First-principles data

one Mo atom on free-standing monolayer 1T-SnS2 with two S vacancies, one in each face and as close as they can be, at the transition state for passing through by r2SCAN+rVV10 → distance from the sheet's mid-plane 1.03 Å, Bader charge of Mo 0.87 e, Hirshfeld moment of Mo 1.15 μB, net spin moment 2 μB, shortest Mo-S distance 2.20 Å, shortest Mo-Sn distance 2.83 Å
amorphous oxide of Ga and Zn in the atomic ratio 1:5, Zn atom (bonded to 4 O; 3.42 Å from the defect) at an O vacancy holding two H (charge 0; as two H on metals; the missing O was bonded to 4 Zn; nearest metals Zn at 1.7 Å, Zn at 1.8 Å, Zn at 2.8 Å, Zn at 2.9 Å and Zn at 3.7 Å) by LAK on r2SCAN geometries (remark: such values missed their lab check; a learned potential made the glass) → quadrupole coupling C_Q of ⁶⁷Zn -15.3 MHz
CH₃(ads) → CH₂(ads) + H(ads) on Si-terminated CoSi₂(111) by harmonic transition-state theory on r2SCAN+rVV10//rev-vdW-DF2 (remark: the same calculation in rev-vdW-DF2 missed its lab check on barriers) → log10 of the forward rate constant in s⁻¹ (200 °C) 6.6, log10 of the forward rate constant in s⁻¹ (300 °C) 7.6, log10 of the forward rate constant in s⁻¹ (400 °C) 8.4, log10 of the backward rate constant in s⁻¹ (300 °C, per site at unit coverages) 9.3
unsupported (001) nanosheet comprising 6 cationic layers of t-ZrO₂ (P42/nmc), atomic oxygen chemisorbed as peroxide, 2 per side in each 26 Å² surface cell, axes of the 3.6 × 3.6 × 5.2 Å cell by r2SCAN+rVV10 (remark: not checked against measurements) → effective coordination number in cation layer 1 (counted from the surface, mean of both faces) 7.4, effective coordination number in cation layer 2 (counted from the surface, mean of both faces) 6.7, effective coordination number in cation layer 3 (counted from the surface, mean of both faces) 6.7
the reaction CH3CCH2* → CH3CCH* + H* on Si-terminated C49-TiSi2(021) (axes a < c < b) by rev-vdW-DF2 → C-H distance in the transition state (breaking bond) 1.61 Å, magnitude of the transition state's imaginary frequency (rigid slab) 892 cm-1, net Bader charge on the adsorbate in the transition state -1.82 e, zero-point correction to the forward barrier -0.19 eV
an As dangling bond (backed by one As, one Ga and one In) near the interface of Al2O3 on As-terminated In0.5Ga0.5As(001), 1.3 Å into the In0.5Ga0.5As from interface 1, the upper As-terminated (001) face of In0.5Ga0.5As against Al2O3, total charge 0, reaction: As-H + H′2 → As-H′ + HH′ by DFT (r2SCAN) (remark: one path at one site in one model; not checked against measurements) → forward barrier 2.14 eV, reverse barrier 1.68 eV, reaction energy (final less initial state) 0.46 eV
amorphous In-Ga-Zn oxide (In:Ga:Zn = 10:1:1), O atom (bonded to 4 In; 3.00 Å from the defect) at interstitial H (charge +1; as a hydroxyl; nearest metals In at 2.6 Å, In at 2.7 Å, In at 2.7 Å, Ga at 2.9 Å and In at 3.0 Å) by DFT (r2SCAN) (remark: not checked against measurements; a learned potential made the glass; without the cell's charged background, about 0.2 eV higher per unit of positive charge; with the core hole its sign may differ) → initial-state O 1s binding-energy shift (relative to its element's mean in the defect-free film) 0.21 eV, initial-state O 1s binding-energy shift (relative to the same atom without the defect) 0.12 eV
clean InP(110), C atom (bonded to 2 O and C) of intact adsorbed acetic acid, 0.68 nm⁻² coverage by r2SCAN+rVV10 → shortest bond length C-O 1.23 Å, longest bond length C-O 1.31 Å, bond length C-C 1.49 Å, height above the adsorbate-free surface's top heavy atom 2.0 Å
H₃PO₄-mediated Si–O bond hydrolysis in Si(OH)₂F–OSiH₃ (SiO₂ cluster model) in water, 3 added explicit waters, c(etchant) = 1 mol/L, along the associative path by ωB97M-V/SMD//B3LYP-D4 (remark: this method missed its lab check; a structure keeps a stray imaginary mode) → Gibbs energy of the third intermediate relative to the separated reactants (adduct, 25 °C) 46.0 kJ/mol
amorphous Si3N4 with 4.3 NH2 and 4.3 NH per nm², (cyclopentadienyl)tris(dimethylamido)hafnium adsorbed on a full inhibitor layer of butanal (bound by butanal → C4H8O*; 0.9 per nm²), 1.16 nm² cell, gas at 10 Pa by transition-state theory on r2SCAN+rVV10 (remark: not checked against measurements; one patch of a glass that a learned potential made; the slab has a lower form; with estimated vibrations) → log10 of the equilibrium fractional coverage by the intact molecule, ignoring reactions (250 °C) -4.8
reaction Al(acac)* → Al* + acac* on Al/Rh-terminated RhAl(110), acac: acetylacetonate by optB88-vdW//rev-vdW-DF2 (remark: the same calculation in rev-vdW-DF2 missed its lab check; the saddle has no imaginary mode on a rigid slab; the barrier may be too low, as DFT didn't follow the whole path; DFT didn't follow the whole path) → activation barrier from the adsorbed reactant 2.27 eV
electron-impact ion-pair formation from gas-phase TeO(OH) yielding TeO⁺ and OH⁻ by PBE0-D3(BJ)//ωB97X-D3(BJ) (remark: not checked against measurements) → thermochemical threshold energy at 0 K 10.53 eV
Hdmap adsorbed on Ni/Si-terminated NiSi(111), Hdmap: 1-dimethylamino-2-propanol by rev-vdW-DF2 (remark: this method missed its lab check) → adsorption energy (negative if bound) -1.32 eV, formation energy (against CH4(g), H2O(g), NH3(g) and H2(g)) 3.19 eV
Mo((CH3)3CN)2(N(CH3)2)2 adsorbed on Mo(110) precovered with 3.4 C2H5 per nm², 1.75 nm² cell by r2SCAN+rVV10//rev-vdW-DF2 (remark: the same calculation in rev-vdW-DF2 missed its lab check on clean surfaces; the layer rearranges into a higher form than its reference, and a lower one may exist) → adsorption energy (negative if bound) -2.85 eV, change in adsorption energy from the clean surface (positive if weaker) 2.43 eV
amorphous oxide of In and Zn in the atomic ratio 1:1, O atom (bonded to 3 In and 1 Zn; 3.19 Å from the defect) at an O vacancy holding two H (charge 0; as two H on metals; the missing O was bonded to 2 In and 1 Zn; nearest metals Zn at 1.9 Å, In at 2.0 Å, In at 2.1 Å, In at 3.1 Å and In at 3.4 Å) by DFT (r2SCAN) (remark: such values missed their lab check; a learned potential made the glass; includes a lasting rearrangement of the glass) → quadrupole coupling C_Q of ¹⁷O 2.40 MHz, field-gradient asymmetry η 0.83
amorphous In-Ga-Zn oxide (In:Ga:Zn = 2:2:1), Ga atom (bonded to 4 O; 2.28 Å from the defect) at interstitial H (charge -1; as a hydroxyl; nearest metals Ga at 2.3 Å, Ga at 2.8 Å, In at 2.9 Å, Zn at 2.9 Å and In at 3.3 Å) by DFT (r2SCAN) (remark: such values missed their lab check; a learned potential made the glass; metals trap two of the electrons, and in HSE06 such forms are almost never as stable as charge +1; includes a lasting rearrangement of the glass) → quadrupole coupling C_Q of ⁷¹Ga -15.3 MHz, field-gradient asymmetry η 0.56
gas-phase dissociation Zn(allyl)Me → Zn(allyl) + CH3 by PBE0-D3(BJ)//ωB97X-D3(BJ) (remark: not checked against measurements) → bond dissociation energy at 0 K 2.91 eV
gas-phase reaction InMeCl2 → InCl2 + Me by PBE0-D3(BJ) → In-C distance to the leaving ligand in the reactant 2.126 Å, total Wiberg-Mayer bond order to the leaving ligand 0.88, relaxed force constant of the bond that breaks 205 N/m, Bader charge on the leaving ligand in the reactant -0.26 e, electronic dissociation energy to unrelaxed fragments 296 kJ/mol
HfI₄ adsorbed on the clean β-Mo₂N(001) surface, adsorbed as the whole molecule, 0.69 per square nanometre by r2SCAN+rVV10 (remark: the surface is metastable, as it has a lower form) → shortest bond from adsorbate Hf to surface Mo 2.89 Å, shortest bond from adsorbate I to surface Mo 2.85 Å, largest change in Hf-I bond length on adsorption 0.271 Å
gas-phase ion-pair formation e⁻ + GaCpCl2 → GaCpCl⁺ + Cl⁻ + e⁻ by PBE0-D3(BJ)//ωB97X-D3(BJ) (remark: not checked against measurements) → thermochemical threshold energy at 0 K 7.09 eV
hafnon (HfO₄Si), Si-site Zn (Zn_{Si}) by r2SCAN with HSE06 band edges (remark: a further charge may be stable) → highest stable charge 0.00 e, lowest stable charge -2 e
NH₂OH binding to [Ir(H₂O)₆]³⁺ in water (giving [Ir(NH₂OH)(H₂O)₅]³⁺ + H₂O), ligand, in any protonation state: hydroxylamine by ωB97M-V/C-PCM//B3LYP-D4 with no outer waters (remark: the same calculation in ωB97M-V/SMD missed its lab check) → log10 of the binding constant at 25 °C 13.7
isolated Ca⁰–Zn⁰ atom pair, state: lowest found, energy reference: free atoms by scalar-relativistic ωB97M-V (remark: not checked against measurements) → interaction energy (3 Å apart) 0.200 eV, interaction energy (3.25 Å apart) 0.048 eV
silanol-terminated SiO₂ (α-cristobalite, (101) face) with 4.9 single ≡Si–OH sites per nm², Cl atom (in ClH2Si; bonded to Si; accepting an H bond from O) of the adsorbed product of the step O-SiMe3* + SiH2Cl2 → O-SiH2Cl* + SiMe3Cl (earlier: SiMe3(NMe2) binds at O-H and loses NMe2 as HNMe2), 0.61 nm⁻² coverage by r2SCAN ΔSCF on r2SCAN+rVV10 geometries (remark: not checked against measurements; the product may have lower forms) → core-level Cl 2p3/2 binding-energy shift (relative to Cl bonded to Si in gaseous SiH2Cl2) -0.49 eV, initial-state part of the Cl 2p3/2 shift (relative to Cl bonded to Si in gaseous SiH2Cl2) 0.21 eV, final-state (screening) part of the Cl 2p3/2 shift (relative to Cl bonded to Si in gaseous SiH2Cl2) -0.70 eV